Computed values

According to WC, a neutral Mg-on-Ni antisite in MgRh2Ni [I-4m2] (32-atom cell) has a near-Fermi-level density of states (DOS, window half-width ≈ 0.4 eV) of 1.074 states/eV per atom.

According to DFT-PBEsol, a neutral Pb interstitial in Sn4PbTe5 [No. 12] (30-atom cell, μi = μi(pure element)) has a ΔEf of 1.98 eV.

At the DFT-r2SCAN level, the (110) surface of MgScAu2 [Fm-3m] (9.3 Å film) shows a work function φ of 3.75 eV.

According to AM05, a (010) film of Sr3Al2Ge2 (about 7 Å thick, with Sn for the outermost Al) has a near-Fermi-level density of states (DOS, window half-width ≈ 0.2 eV) of 0.720 states/eV per atom.

According to DFT-r2SCAN, Sb on the Sn site (next to 4 Sn and 2 Te) in Sn3Te [No. 123] (1/24 substitution) has a ΔE_sub of 0.08 eV.

According to SG4, a neutral Al interstitial in Al3CuLa2 [No. 194] (periodic cell with 36 atoms) has a near-Fermi-level density of states (DOS, window half-width ≈ 0.4 eV) of 0.545 states/eV per atom.

At the DFT-PBEsol level, KCd2Zn2As3 [R-3m] shows a ΔHf of -0.22 eV/atom.

At the DFT-r2SCAN level, the neutral C vacancy (site 1 of 4) in ordered Sn0.25Si1.25Ge0.5C [No. 25] (periodic cell with 48 atoms) shows a near-Fermi-level density of states (DOS, window half-width ≈ 0.4 eV) of 0.084 states/eV per atom.

According to DFT-HSE06, a neutral Pt-on-Y antisite defect in Pd2PtY3Mg3 [No. 157] (periodic cell with 54 atoms) has a near-Fermi-level density of states (DOS, window half-width ≈ 0.4 eV) of 0.544 states/eV per atom.

At the DFT-PBEsol level, the neutral Ge vacancy (site 2 of 4) in ordered Sn0.5Si2.5Ge2C [No. 1] (periodic cell with 24 atoms) shows an average outward relaxation of the first-neighbor shell around the defect of -0.572 Å and a largest displacement magnitude among host-lattice atoms of 1.937 Å.

According to PET-MAD-S 1.6 (machine-learned potential), HfAgGe2 [P4/nmm] has a stiffness matrix element C44 of 49.66 GPa, a Voigt-Reuss-Hill Poisson ratio ν_VRH of 0.294, a longitudinal sound velocity vl (polycrystalline) of 4.335 km s⁻¹, a transverse acoustic velocity vT in polycrystalline form of 2.343 km s⁻¹ and an elastic Debye temperature θD of 299.3 K.

At the HSE06+D3(BJ) level, a sheet of TiF (titanium(I) fluoride) [No. 166] (number of layers: 2) shows a near-Fermi-level density of states (DOS, window half-width ≈ 0.2 eV) of 0.261 states/eV per atom.